According to r²SCAN, V_{Ga}⁰ in Ga2TaSbO8 [Cmmm] (relative to the pure elements, supercell of 24 atoms) has a formation energy of 10.65 eV.
According to PBEsol, a neutral Ba vacancy (site 1 of 2) in NaBa3Ta2O9 [P-3m1] (30-atom cell, from the pure elements) (remark: doubtful: a reported test of magnetic order or of stability may not show what is said of it) has a formation energy of 8.30 eV.
At the HSE06 level, V_{As}⁰ in GaAl3P2As2 [Amm2] (relative to the pure elements, supercell of 32 atoms) (remark: doubtful: it includes the strain energy of another functional's geometry) shows a formation energy of 4.30 eV.
According to PBEsol, V_{Ti}⁰ in Zn2TiO4 (dizinc titanate) [Fd-3m] (relative to the pure elements, supercell of 28 atoms) has a formation energy of 13.62 eV.
At the PET-MAD-S 1.6 (machine-learned potential) level, a neutral N interstitial in B3N2As [I-4m2] (30-atom cell, from the pure elements) shows a formation energy of 1.89 eV.
According to r²SCAN, Zr_{Bi}⁰ in Zr6TiBi2 [P31m] (relative to the pure elements, supercell of 27 atoms) has a formation energy of 2.58 eV.
At the r²SCAN level, Ge_{i}⁰ in SnGe7 [C2/m] (germanium-rich, 32 atoms/cell) shows a formation energy of 3.61 eV.
At the LDA level, As_{Al}⁰ in AlB2As3 [P3m1] (relative to the pure elements, supercell of 54 atoms) (remark: doubtful: it includes the strain energy of another functional's geometry) shows a formation energy of 1.77 eV.
According to r²SCAN+SOC, Nb_{Pt}⁰ (site 1 of 2) in Nb5Pt4Cu [P4/mmm] (relative to the pure elements, supercell of 40 atoms) (remark: doubtful: it includes the strain energy of another functional's geometry) has a formation energy of 2.33 eV.
At the r²SCAN+SOC level, V_{Pt}⁰ (7-fold site) in Ba3Pt7Cu2 [R-3m] (relative to the pure elements, supercell of 36 atoms) (remark: doubtful: it includes the strain energy of another functional's geometry) shows a formation energy of 1.69 eV.
At the PBEsol level, V_{Ga}⁰ (4-fold site) in Ba5Ga5Si [P-6m2] (relative to the pure elements, supercell of 33 atoms) shows a formation energy of 1.69 eV.
At the PBEsol level, V_{Au}⁰ (10-fold site) in Au4In2Sb [P21/m] (relative to the pure elements, supercell of 28 atoms) shows a formation energy of 0.61 eV.
At the PBEsol level, a neutral Ni vacancy (site 1 of 5) in CrNi14Ga [P4/mmm] (32-atom cell, from the pure elements) shows a formation energy of 1.43 eV.
According to TM, a neutral Au vacancy (site 3 of 3) in Sr2Au4AgZn3 [P-4m2] (30-atom cell, from the pure elements) (remark: doubtful: it includes the strain energy of another functional's geometry) has a formation energy of 0.75 eV.
According to PET-OMat-S (machine-learned potential), V_{Hf}⁰ in hafnium indium carbide MAX phase [P63/mmc] (relative to the pure elements, supercell of 32 atoms) has a formation energy of 4.64 eV.
According to r²SCAN+SOC, Zr_{Sb}⁰ in Zr6GeSb2 [P31m] (relative to the pure elements, supercell of 27 atoms) (remark: doubtful: it includes the strain energy of another functional's geometry) has a formation energy of 3.96 eV.
According to SevenNet-l3i5 (machine-learned potential), V_{Sc}⁰ in Sr3Sc2Cu2O5Se2 [I4/mmm] (relative to the pure elements, supercell of 28 atoms) has a formation energy of 10.69 eV.
According to HSE06, V_{N}⁰ (next to 5 In and 1 Sc) in Sc2In3GaN6 [Pm] (relative to the pure elements, supercell of 24 atoms) (remark: doubtful: it includes the strain energy of another functional's geometry) has a formation energy of 2.04 eV.
According to LDA, V_{Se}⁰ (4-fold site) in La2Se3 (dilanthanum triselenide) [P21/m] (selenium-rich, 30 atoms/cell) (remark: doubtful: it includes the strain energy of another functional's geometry) has a formation energy of 2.82 eV.
According to GAM, Au_{Sc}⁰ (site 3 of 3) in Sc5Co2Au [Fmmm] (relative to the pure elements, supercell of 32 atoms) (remark: doubtful: it includes the strain energy of another functional's geometry) has a formation energy of 0.07 eV.
According to HSE06, a neutral O vacancy (next to 1 Mn and 2 Ti) in TiMnO4 [Cccm] (36-atom cell, from the pure elements) (remark: doubtful: it includes the strain energy of another functional's geometry) has a formation energy of 2.90 eV.
At the SevenNet-0 (machine-learned potential) level, V_{Ta}⁰ (site 3 of 5) in Ta5Nb3C2N2 [P3m1] (relative to the pure elements, supercell of 48 atoms) shows a formation energy of 2.07 eV.
At the r²SCAN+D3(BJ)-ATM level, a neutral Ti interstitial in ZrTi2VS8 [P-1] (36-atom cell, from the pure elements) (remark: doubtful: it includes the strain energy of another functional's geometry) shows a formation energy of -5.64 eV.
According to PBEsol, V_{Ba}⁰ in BaNi3Zn2 [P6/mmm] (relative to the pure elements, supercell of 36 atoms) has a formation energy of 1.59 eV.
According to rVV10, S_{Te}⁰ in PtSTe [C2/m] (relative to the pure elements, supercell of 36 atoms) has a formation energy of -0.01 eV.
At the rev-vdW-DF2 level, O_{i}⁰ in Mo2STe3 [P3m1] (relative to the pure elements, supercell of 24 atoms) shows a formation energy of 0.38 eV.
According to PBEsol, V_{Ru}⁰ (14-fold site) in Ru6GeSi5 [Pmmm] (relative to the pure elements, supercell of 24 atoms) has a formation energy of 2.22 eV.
At the LDA level, a neutral Ga interstitial in Ga5N4P [R3m] (30-atom cell, from the pure elements) (remark: doubtful: it includes the strain energy of another functional's geometry) shows a formation energy of 3.75 eV.
According to r²SCAN, V_{Al}⁰ in Pt7Al [Fm-3m] (aluminum-rich, 32 atoms/cell) (remark: doubtful) has a formation energy of 2.77 eV.
At the PET-OMat-S (machine-learned potential) level, Ni_{Ge}⁰ in Mn2Ni5Ge [Pbam] (relative to the pure elements, supercell of 32 atoms) shows a formation energy of 0.52 eV.
According to HSE06, V_{In}⁰ in Sn2In3AuS8 [R3m] (relative to the pure elements, supercell of 28 atoms) (remark: doubtful: it includes the strain energy of another functional's geometry) has a formation energy of 2.45 eV.
According to MACE-MPA-0 (machine-learned potential), V_{O}⁰ in La3ZrO [Pm-3m] (relative to the pure elements, supercell of 40 atoms) has a formation energy of 6.33 eV.